Formula, Space group, Case, Theory, Remark, Result
amorphous TiO2 with 4.1 OH per nm², -, "H2 adsorbed on a full inhibitor layer of acetylacetone (enol) (bound by Hacac + OH* → C5H7O2* + H2O; 2.0 per nm²), 1.46 nm² cell", r²SCAN+rVV10, one patch of a glass that a learned potential made, change in surface dipole moment per simulation cell upon adsorption (positive when its positive end faces outward) 0.00 e Å; ΔE_ZPE of adsorption 0.07 eV; harmonic ΔS of adsorption at 250 °C and 1 bar -83 J/(mol K)
Mo(110) (clean surface), -, "reaction Ru(tmm)(CO)3 → Ru(tmm)(CO)2* + CO* (Ru(tmm)(CO)3 = tricarbonyl(trimethylenemethane)ruthenium), 1.12 nm² supercell", r²SCAN+rVV10, -, "Bader atomic charge of the Ru atom taking part in the reaction, at the transition state 0.35 e; Bader atomic charge of the C atom taking part in the reaction, at the transition state 0.17 e"
compacted amorphous SiO2, -, "one Kr atom, lowest-energy interstitial site of one cell, centre 2.97 Å from the nearest pristine host atom, shortest contact with the host Kr···O 3.09 Å", r²SCAN+rVV10, not checked against measurements; the glass is a bond-switching model, "dissolution energy (referenced to the free gas, negative if favorable) -0.22 eV; zero-point energy correction to the solution energy 0.01 eV"
"a-SiBCN (8 at.% H, Si28B24N54C8H10 supercell)", -, "one CO molecule, at the bottleneck window of one cell, a ring made up of 8 Si, 3 B and 11 N, centered 2 Å from the nearest atom of the guest-free glass, shortest contact r(O···H) = 2.20 Å", r²SCAN on r²SCAN+rVV10 geometries, "not checked against measurements; the glass is a bond-switching model; for the intact gas, which may also react with the glass; counted from a lower form of the glass", "ETS − E_min for diffusion (TS: highest point of the easiest path through the glass, min: lowest-energy site) 1.65 eV"
reaction Ta(N(CH3)2)2(NH2)* → Ta(N(CH3)2)2* + NH2* on N-terminated ε-TaN(10-11), -, -, harmonic transition-state theory on optB88-vdW//rev-vdW-DF2, the same calculation in rev-vdW-DF2 missed its lab check on barriers, log₁₀ of the forward rate constant kf (s⁻¹) at 200 °C 5.2; log₁₀ of the forward rate constant kf (s⁻¹) at 300 °C 6.6; log₁₀ of the forward rate constant kf (s⁻¹) at 400 °C 7.6; base-10 logarithm of the per-site reverse rate constant in s⁻¹ at 300 °C and unit coverages 2.4
"adsorbed SiCl on Si-terminated IrSi(011), with lattice axes ordered b < a < c", -, surface cell area 1.57 nm², rev-vdW-DF2, not checked against measurements, "ΔEf per adsorbate at θ = 0.6 nm⁻² (ref. SiH4(g), HCl(g), H2(g)) -1.89 eV; ΔEf per adsorbate at θ = 2.5 nm⁻² (ref. SiH4(g), HCl(g), H2(g)) -2.16 eV; ΔEf per adsorbate at θ = 3.8 nm⁻² (ref. SiH4(g), HCl(g), H2(g)) -2.13 eV; ΔEf per adsorbate at θ = 5.1 nm⁻² (ref. SiH4(g), HCl(g), H2(g)) -2.10 eV; ΔEf per adsorbate at θ = 5.7 nm⁻² (ref. SiH4(g), HCl(g), H2(g)) -2.01 eV; ΔEf per adsorbate at θ = 6.4 nm⁻² (ref. SiH4(g), HCl(g), H2(g)) -1.91 eV"
sapphire (alumina), -, "La replacing Al (La_Al), charge +1, spin 1/2, about C1 symmetry, nucleus: Al with 6 O at 1.78 to 2.05 Å, 2.01 Å from the atom with the most spin", HSE06, -, ²⁷Al nuclear quadrupole coupling constant (NQCC) 5.85 MHz; nuclear quadrupole coupling asymmetry η 0.61; atomic spin population (Voronoi partitioning) -0.007 electrons; s contribution to the site's PAW-sphere spin magnetisation -0.001 electrons; p-projected spin magnetization within the atom's PAW sphere -0.003 electrons; atomic d spin population ρd (PAW sphere) -0.002 electrons
Rh, Fm-3m, I on Rh's site, r2SCAN, -, relaxation volume in a 216-site supercell 8.1 Å3; nearest defect atom–Rh distance 2.75 Å; Bader net charge of the iodine atom forming the defect 0.26 e